Calculated properties

formula, space group, case, theory, result
AlAsBSb, "R3m, No. 160", -, r2SCAN, unit-cell parameter a 3.870 Å; c 19.67 Å
N2ScY, "P3m1, No. 156", -, LDA, unit-cell parameter a 3.277 Å; c 16.05 Å
SSe7Sn4, "Pm, No. 6", "I atom occupying a Se lattice site (site 4 of 7), 1 out of 14", r²SCAN+D3(BJ), "unit-cell parameter a 6.632 Å; b 3.829 Å; c 12.62 Å; doped-site bond distance d_avg, averaged over the 3 nearest neighbours 3.047 Å; change in cell volume per atom 3.157 %"
GeSiW, "Cmcm, No. 63", -, PBE, unit-cell parameter a 4.654 Å; b 8.071 Å; c 4.648 Å; D_calc 10.82 g/cm^3; average nearest-neighbour interatomic distance 2.650 Å; shortest interatomic distance 2.649 Å
Al2CS, "R3m, No. 160", -, PBEsol, unit-cell parameter a 3.399 Å; c 18.89 Å; D_calc 2.583 g/cm^3; average nearest-neighbour interatomic distance 2.011 Å; shortest interatomic distance 1.832 Å
BP, "R-3m, No. 166", "Ge atom occupying a P lattice site, 3.12% Ge doping", PBE, "unit-cell parameter a 3.227 Å; c 15.81 Å; doped-site bond distance d_avg, averaged over the 4 nearest neighbours 2.113 Å; change in cell volume per atom 0.589 %"
LuNi2Sb2Sc, "R3m, No. 160", -, PBEsol, unit-cell parameter a 4.320 Å; c 21.20 Å; D_calc 8.448 g/cm^3; average nearest-neighbour interatomic distance 2.612 Å; shortest interatomic distance 2.584 Å
Pt3SSe7Ti, "Pm, No. 6", "Cl atom occupying a Se lattice site (site 2 of 7), 1 out of 14", r²SCAN+D3(BJ), "unit-cell parameter a 6.182 Å; b 3.645 Å; c 11.40 Å; doped-site bond distance d_avg, averaged over the 3 nearest neighbours 2.544 Å; change in cell volume per atom -0.471 %"